[DFT-PBEsol] tetragonal ScOF (space group P41212): theoretical width of the largest electronic gap close to E_F = 4.311 eV, theoretical energy gap between occupied and unoccupied states = 4.311 eV
[DFT-r2SCAN] trigonal Zn3Se2Te (space group P3m1), neutral antisite tellurium on the selenium sublattice (site 1 of 2), calculated in a cell of 24 atoms: theoretical width of the largest electronic gap close to E_F = 1.167 eV, theoretical energy gap between occupied and unoccupied states = 1.167 eV
[r²SCAN-L] rhombohedral HgMnO3 (space group R-3): theoretical width of the largest electronic gap close to E_F = 1.022 eV, theoretical energy gap between occupied and unoccupied states = 1.022 eV
[DFT-HSE06] tetragonal Cd6S5Se (space group P-4m2): theoretical width of the largest electronic gap close to E_F = 1.942 eV, theoretical energy gap between occupied and unoccupied states = 1.942 eV
[HSE12s] triclinic AgTl2AsSe4 (space group P1), neutral antisite arsenic on the thallium sublattice (next to 1 Ag, 1 As, 6 Se and 2 Tl), calculated in a cell of 32 atoms: theoretical width of the largest electronic gap close to E_F = 1.109 eV, theoretical energy gap between occupied and unoccupied states = 1.109 eV
[HSE03] KNa2AcI6 (space group R3): theoretical width of the largest electronic gap close to E_F = 4.755 eV, theoretical energy gap between occupied and unoccupied states = 4.755 eV
[DFT-HSE06] monoclinic In2GaP3 (space group Cm): theoretical width of the largest electronic gap close to E_F = 1.556 eV, theoretical energy gap between occupied and unoccupied states = 1.556 eV
[DFT-PBEsol] rhombohedral Gd3InO6 (space group R-3), zinc-for-indium substitution (site 2 of 2), substituted fraction x = 1/4: theoretical width of the largest electronic gap close to E_F = 2.865 eV, theoretical energy gap between occupied and unoccupied states = 0.000 eV
[DFT-HSE06] rhombohedral GeAs2Te4 (space group R-3m), gold-for-germanium substitution, substituted fraction x = 1/4: theoretical width of the largest electronic gap close to E_F = 0.316 eV, theoretical energy gap between occupied and unoccupied states = 0.000 eV
[GFN1-xTB (tight binding)] SnSi3Ge4 (space group Pm): theoretical width of the largest electronic gap close to E_F = 0.210 eV, theoretical energy gap between occupied and unoccupied states = 0.210 eV
[DFT-HSE06] cubic MgCuP (space group F-43m): theoretical width of the largest electronic gap close to E_F = 1.588 eV, theoretical energy gap between occupied and unoccupied states = 1.588 eV
[DFT-HSE06] monoclinic Ga4P3As (space group Cc): theoretical width of the largest electronic gap close to E_F = 1.959 eV, theoretical energy gap between occupied and unoccupied states = 1.959 eV [experiment: GaP0.75As0.25 (alloy, F-43m): band gap 2.12 eV (300 K, indirect, single-crystal epitaxial film, optical measurement)]
[DFT-HSE06] tetragonal YSc5N6 (space group P4/mmm), neutral scandium vacancy defect (site 2 of 3), calculated in a cell of 48 atoms (remark: doubtful: the moment doesn't fit the electron count, so bands are partly filled on this k-mesh): theoretical width of the largest electronic gap close to E_F = 0.601 eV, theoretical energy gap between occupied and unoccupied states = 0.000 eV, M_tot per cell = 1.75 Bohr magnetons, largest single-site spin moment (m_max) = 0.238 Bohr magnetons
[r²SCAN+rVV10] rock-salt InN (space group Fm-3m): theoretical width of the largest electronic gap close to E_F = 0.469 eV, theoretical energy gap between occupied and unoccupied states = 0.469 eV [experiment: InN (phase not stated): band gap 0.7 eV (approximate, revised value)]
[DFT-HSE06] tetragonal MgHgZn2S4 (space group I-42m), antimony-for-sulfur substitution, substituted fraction x = 1/16: theoretical width of the largest electronic gap close to E_F = 1.236 eV, theoretical energy gap between occupied and unoccupied states = 0.000 eV
[DFT-HSE06] trigonal YSc2Al3N6 (space group P-3m1): theoretical width of the largest electronic gap close to E_F = 0.971 eV, theoretical energy gap between occupied and unoccupied states = 0.971 eV
[DFT-HSE06] rhombohedral Ba3ZnO4 (space group R-3c), neutral zinc self-interstitial, calculated in a cell of 32 atoms: theoretical width of the largest electronic gap close to E_F = 2.642 eV, theoretical energy gap between occupied and unoccupied states = 2.642 eV
[DFT-HSE06] hexagonal CaZnPH (space group P63mc): theoretical width of the largest electronic gap close to E_F = 1.642 eV, theoretical energy gap between occupied and unoccupied states = 1.642 eV
[DFT-HSE06] chalcopyrite MgGeAs2, molybdenum-for-germanium substitution, substituted fraction x = 1/8: theoretical width of the largest electronic gap close to E_F = 0.610 eV, theoretical energy gap between occupied and unoccupied states = 0.559 eV
[DFT-HSE06] trigonal CsRbPtC2 (space group P3m1): theoretical width of the largest electronic gap close to E_F = 1.919 eV, theoretical energy gap between occupied and unoccupied states = 1.919 eV
[DFT-HSE06] orthorhombic Ca2SnO4 (space group Pbam), manganese-for-calcium substitution, substituted fraction x = 1/8: theoretical width of the largest electronic gap close to E_F = 3.354 eV, theoretical energy gap between occupied and unoccupied states = 3.354 eV, M_tot per cell = 5 Bohr magnetons, largest single-site spin moment (m_max) = 4.494 Bohr magnetons [experiment: undoped Ca2SnO4 (Pbam): band gap 5.05 eV]
[r²SCAN0] Cs2SnSb2 (space group C2/c), Si substituting for Sb, 1 in 12: theoretical width of the largest electronic gap close to E_F = 1.845 eV, theoretical energy gap between occupied and unoccupied states = 1.845 eV, M_tot per cell = 1 Bohr magnetons, largest single-site spin moment (m_max) = 0.384 Bohr magnetons
[DFT-HSE06] Y2OBr2, free-standing 2D crystal: theoretical width of the largest electronic gap close to E_F = 2.138 eV, theoretical energy gap between occupied and unoccupied states = 0.435 eV
[DD-RSH-CAM] monoclinic Sr2CaPbSe4 (space group P2/m): theoretical width of the largest electronic gap close to E_F = 3.151 eV, theoretical energy gap between occupied and unoccupied states = 3.151 eV